Calculations on Rb$_{3}$Cu$_{2}$PdF$_{9}$ (space group C2, monoclinic) with r2SCAN+U yield a net magnetic moment μ of 0.00 μ_B/atom.
With DFT (r2SCAN), we obtain for Na4Cr3USe8 (space group R-3m) a net magnetic moment μ of 0.75 μ_B/atom.
With r2SCAN+U, we obtain for Ca$_{3}$Co$_{3}$(AsO$_{4}$)$_{4}$ (space group P2$_{1}$/c, monoclinic) a net magnetic moment μ of 0.00 μ_B/atom.
With DFT (r2SCAN), we obtain for Pa$_{2}$AsON (space group P3m1, trigonal) a net magnetic moment μ of 0.00 μ_B/atom.
With DFT (r2SCAN), we obtain for Na$_{6}$ZnF$_{12}$ (space group R$\bar{3}$, rhombohedral) a net magnetic moment μ of 0.21 μ_B/atom.
Calculations on CuAuF$_{5}$ (space group P$\bar{1}$, triclinic) with DFT (r2SCAN) yield a net magnetic moment μ of 0.00 μ_B/atom.
With r2SCAN+rVV10, we obtain for In$_{2}$CrGeSe$_{6}$ (space group C2/c, monoclinic) a net magnetic moment μ of 0.00 μ_B/atom.
Calculations on BaLaSi (space group Pnma, orthorhombic) with DFT (r2SCAN) yield a net magnetic moment μ of 0.29 μ_B/atom.
Calculations on YMn6GaGe5 (space group P-6m2) with DFT (r2SCAN) yield a net magnetic moment μ of 0.00 μ_B/atom.
With r2SCAN+U, we obtain for KSrFeF$_{6}$ (space group P312, trigonal) a net magnetic moment μ of 0.00 μ_B/atom.
With r2SCAN+U, we obtain for nickel(III) phosphate (space group Cmcm, orthorhombic) a net magnetic moment μ of 0.44 μ_B/atom.
With DFT (r2SCAN), we obtain for MgReF6 (space group R-3) a net magnetic moment μ of 0.38 μ_B/atom.
With DFT (r2SCAN), we obtain for Ti$_{5}$MnIr$_{6}$ (space group P2/m, monoclinic) a net magnetic moment μ of 0.00 μ_B/atom.
With r2SCAN+rVV10, we obtain for LiMn$_{3}$S$_{4}$F$_{2}$ (space group P$\bar{3}$m1, trigonal) a net magnetic moment μ of 1.20 μ_B/atom.
Calculations on Na$_{4}$La$_{3}$CeS$_{8}$ (space group R$\bar{3}$m, rhombohedral) with r2SCAN+rVV10 yield a net magnetic moment μ of 0.06 μ_B/atom.
With r2SCAN+U, we obtain for Rb$_{2}$Ce$_{2}$Fe$_{4}$O$_{9}$ (space group Cmmm, orthorhombic) a net magnetic moment μ of 0.00 μ_B/atom.
With r2SCAN+U, we obtain for Mg$_{2}$FeIrO$_{6}$ (space group R3, rhombohedral) a net magnetic moment μ of 0.30 μ_B/atom.
Calculations on U$_{2}$Rh$_{2}$In (space group P4/mbm, tetragonal) with DFT (r2SCAN) yield a net magnetic moment μ of 0.00 μ_B/atom.
Calculations on FePd$_{2}$Pt$_{9}$ (space group P4/mmm, tetragonal) with DFT (r2SCAN) yield a net magnetic moment μ of 0.00 μ_B/atom.
Calculations on Cs3Np2Cl9 (space group R-3c) with r2SCAN+U yield a net magnetic moment μ of 0.00 μ_B/atom.
Calculations on Fe2PaHfO8 (space group I-4m2) with r2SCAN+U yield a net magnetic moment μ of 0.75 μ_B/atom.
With DFT (r2SCAN), we obtain for La$_{3}$Fe$_{2}$Si$_{7}$ (space group Cmmm, orthorhombic) a net magnetic moment μ of 0.00 μ_B/atom.
With DFT (r2SCAN), we obtain for MnSc$_{3}$N$_{4}$ (space group Cmmm, orthorhombic) a net magnetic moment μ of 0.00 μ_B/atom.
With r2SCAN+U+rVV10, we obtain for Rb$_{2}$HgMnBr$_{6}$ (space group C2/m, monoclinic) a net magnetic moment μ of 0.00 μ_B/atom.
Calculations on LiCo(CO$_{3}$)$_{2}$ (space group R$\bar{3}$, rhombohedral) with r2SCAN+U yield a net magnetic moment μ of 0.00 μ_B/atom.
Calculations on Sr$_{2}$MnN$_{3}$ (space group P$\bar{1}$, triclinic) with DFT (r2SCAN) yield a net magnetic moment μ of 0.00 μ_B/atom.
Calculations on Pu$_{2}$Br$_{4}$F (space group R$\bar{3}$m, rhombohedral) with r2SCAN+U yield a net magnetic moment μ of 1.57 μ_B/atom.
Calculations on V$_{2}$Mn$_{3}$Al (space group P4/mmm, tetragonal) with DFT (r2SCAN) yield a net magnetic moment μ of 0.72 μ_B/atom.
Calculations on Li$_{2}$Cu$_{2}$Br$_{5}$ (space group P$\bar{1}$, triclinic) with r2SCAN+rVV10 yield a net magnetic moment μ of 0.00 μ_B/atom.
With DFT (r2SCAN), we obtain for BaSr$_{4}$Ir (space group C2/m, monoclinic) a net magnetic moment μ of 0.11 μ_B/atom.
With DFT (r2SCAN), we obtain for Sc$_{5}$Al (space group P4/mmm, tetragonal) a net magnetic moment μ of 0.28 μ_B/atom.
With r2SCAN+U, we obtain for CoPd$_{2}$F$_{9}$ (space group C2, monoclinic) a net magnetic moment μ of 0.17 μ_B/atom.